Calculated properties

When Sc replacing Ca (Sc_Ca) in BaCaTe4 (P4/nbm) (on 1 of 8 sublattice sites) is calculated with DFT-LDA (remark: doubtful: it includes the strain energy of another functional's geometry), the substitutional energy is 0.77 eV.